Calculated properties

With PBE, we obtain for AuCuSn8 (C222) (+1.6% uniaxial strain along [010]) a longest distance from Sn to its first shell of neighbours of 3.158 Å and a mean transverse strain of -0.686 %.

With r2SCAN+rVV10, we obtain for SnReSe2Te2 (Pm) (at 3 GPa) a longest distance from Sn to its first shell of neighbours of 3.027 Å and a change in volume of -6.657 %.

With r²SCAN, we obtain for ordered Sn0.5Si1.5GeC (Pm) (+1.6% (010) biaxial strain) a longest distance from Sn to its first shell of neighbours of 2.275 Å and a strain normal to the (010) plane of -0.721 %.

With PBEsol, we obtain for Mo3Fe3Sn2 (Amm2) (uniaxially strained by +2.4% along [001]) a longest distance from Sn to its first shell of neighbours of 3.005 Å and a mean transverse strain of -0.732 %.

With PBEsol, we obtain for SnSi2 (C2/m) (uniaxially strained by -1% along [001]) a longest distance from Sn to its first shell of neighbours of 2.761 Å and a mean transverse strain of 0.287 %.

With PBE, we obtain for ZnSnO3 (C2/m) (at 3 GPa) a longest distance from Sn to its first shell of neighbours of 2.212 Å and a change in volume of -2.428 %.

With PBE, we obtain for SnGe2N4 (Imma) a longest distance from Sn to its first shell of neighbours of 2.161 Å.

Calculations on SnGeO4 (Cmmm) with PBEsol yield a longest distance from Sn to its first shell of neighbours of 2.080 Å.

Calculations on ordered SnPtS3.5Se0.5 (Cm) (uniaxially strained by -3% along [010]) with PBE yield a longest distance from Sn to its first shell of neighbours of 2.704 Å and a mean transverse strain of 0.740 %.

With PBE, we obtain for Ni3Sn3Sb (Cm) (+0.5% (100) biaxial strain) a longest distance from Sn to its first shell of neighbours of 3.018 Å and a strain normal to the (100) plane of -0.512 %.

Calculations on ordered Sn0.125Ge0.75Si0.125 (Cm) (+1.5% (001) biaxial strain) with PBEsol yield a longest distance from Sn to its first shell of neighbours of 2.629 Å and a strain normal to the (001) plane of -1.031 %.

Calculations on CdSnSbBi (Pmm2) (-1% biaxial strain in the (100) plane) with rev-vdW-DF2 yield a longest distance from Sn to its first shell of neighbours of 3.620 Å and a strain normal to the (100) plane of 1.303 %.

Calculations on SnHgSeTe (Pmm2) (uniaxially strained by -2% along [001]) with r²SCAN yield a longest distance from Sn to its first shell of neighbours of 3.306 Å and a mean transverse strain of 0.434 %.

Calculations on Si4CSn3 (Pm) (uniaxially strained by +2% along [010]) with r²SCAN yield a longest distance from Sn to its first shell of neighbours of 2.767 Å and a mean transverse strain of -0.550 %.

Calculations on ordered SnZr0.5Ti0.5O3 (Amm2) (-1.5% (001) biaxial strain) with r²SCAN yield a longest distance from Sn to its first shell of neighbours of 2.528 Å and a strain normal to the (001) plane of 1.650 %.

With r²SCAN, we obtain for ordered Sn0.25Si0.25Ge0.5 (Pm) (-0.75% (100) biaxial strain) a longest distance from Sn to its first shell of neighbours of 2.632 Å and a strain normal to the (100) plane of 0.410 %.